First-principles data

Compound & System & Theory & Remark & Result \\
\hline
MeOH adsorbed on fluorinated α-Al2O3(1-102), with 8.2 terminal F and 8.2 bridging F per nm² & coverage 0.82 per nm², intact & ωB97M-V//r²SCAN+rVV10 & not checked against measurements; the surface is metastable, as it has a lower form; a bond of the surface opens & adsorption energy (negative if bound) -2.18 eV \\
SiH3Cl on Si-terminated tetragonal MoSi2(112) with 6.5 preadsorbed Br atoms per nm² & 1.24 nm² cell & r²SCAN+rVV10//rev-vdW-DF2 & the same calculation in rev-vdW-DF2 missed its lab check on clean surfaces; the surface itself rearranges; the layer has a lower arrangement that the search missed & adsorption energy E_ads (negative = bound) -0.39 eV; E_ads − E_ads(clean surface), positive if weaker -0.04 eV \\
O2 on Cl/Ru(0001) at an Cl precoverage of 5.9 atoms/nm² & 1.02 nm² cell & optB88-vdW//rev-vdW-DF2 & the same calculation in rev-vdW-DF2 missed its lab check on clean surfaces & adsorption energy E_ads (negative = bound) -1.88 eV \\
Sc(MeCp)3 adsorbed on Al/Sc-terminated Al3Sc(111) precovered with 2.0 (MeCp) per nm² & 2.03 nm² cell & rev-vdW-DF2 & this method missed its lab check on clean surfaces; the surface itself rearranges & adsorption energy E_ads (negative = bound) -1.03 eV; E_ads − E_ads(clean surface), positive if weaker 0.60 eV \\
NO* on Ir(111) bearing 2.5 pre-adsorbed N,N′-dimethylacetamidinate (Me-amd) ligands per nm² & 1.61 nm² cell, Me-amd: N,N'-dimethylacetamidinate & r²SCAN+rVV10//rev-vdW-DF2 & the same calculation in rev-vdW-DF2 missed its lab check on clean surfaces & adsorption energy E_ads (negative = bound) -2.52 eV \\
acetic acid adsorbed on AlN(10-10), with one F on each top Al and one H on each top N & coverage 1.08 per nm², intact & RPBE-D3//r²SCAN+rVV10 & not checked against measurements & adsorption energy (negative if bound) -0.71 eV \\
pyridine adsorbed on Si(111), with one F on each top Si atom & coverage 0.87 per nm², intact & rev-vdW-DF2//r²SCAN+rVV10 & not checked against measurements; an idealized termination & adsorption energy (negative if bound) -0.39 eV \\
CH3CH(CH3)OH adsorbed on Rh(111) precovered with 9.9 F per nm² & 1.01 nm² cell & r²SCAN+rVV10//rev-vdW-DF2 & the same calculation in rev-vdW-DF2 missed its lab check on clean surfaces; the slab's lower magnetic state isn't used & adsorption energy E_ads (negative = bound) -1.87 eV; E_ads − E_ads(clean surface), positive if weaker -0.84 eV \\